Task: estimate the transition-state theory on r²SCAN+rVV10 result for the reaction [C2H3O2]* + Ru(EtCp)(dmpd) → dmpd* + [C2H3O2]Ru(EtCp) (Ru(EtCp)(dmpd) = (2,4-dimethylpentadienyl)(ethylcyclopentadienyl)ruthenium) at a full inhibitor layer of acetic acid (bound by AcOH + OH* → C2H3O2* + H2O; 3.4 per nm²), less one molecule per cell, on amorphous SiO2 film surface with an areal OH density of 4.1/nm² (10 Pa gas pressure, 1.45 nm² cell) (remark: not checked against measurements; a higher saddle may lie on the way; from a constrained structure, not a true saddle; one patch of a glass that a learned potential made; the slab has a lower form; with estimated vibrations).
Answer: log10(r_net / s⁻¹) per site at 150 °C, competing reactions neglected -44.1, log10(r_net / s⁻¹) per site at 250 °C, competing reactions neglected -35.9 and log10(r_net / s⁻¹) per site at 350 °C, competing reactions neglected -30.4

Q: What does transition-state theory on optB88-vdW//r²SCAN+rVV10 give for the reaction [C4H10O3Si]H* + HfCp(NMe2)3 → [C4H10O3Si]Hf(C5H5)(NMe2)2* + HNMe2 (HfCp(NMe2)3 = (cyclopentadienyl)tris(dimethylamido)hafnium) at a full inhibitor layer of butyltrihydroxysilane (bound by Si(nBu)(OH)3 + NH2* → SiC4H11O3* + NH3; 3.4 per nm²), less one molecule per cell, on amorphous Si3N4 film surface with NH2 and NH site densities of 4.3 and 4.3 nm⁻², respectively (10 Pa gas pressure, 1.16 nm² cell) (remark: not checked against measurements; its edge-sharing tetrahedra may be unusually reactive; one patch of a glass that a learned potential made; the reference layer relaxed to a lower form; the slab has a lower form; with estimated vibrations)?
A: The log10(r_net / s⁻¹) per site at 150 °C, competing reactions neglected is 4.1, the log10(r_net / s⁻¹) per site at 250 °C, competing reactions neglected is 4.1 and the log10(r_net / s⁻¹) per site at 350 °C, competing reactions neglected is 4.0.